Calculated properties

Compound  Space group  Method  Electronic density of states at the Fermi level N(E_F) [per eV per atom]
Rh6Ti5Zr  Cmmm  r2SCAN meta-GGA  0.78
Al2Co7Sc3  R-3m  r2SCAN meta-GGA  0.71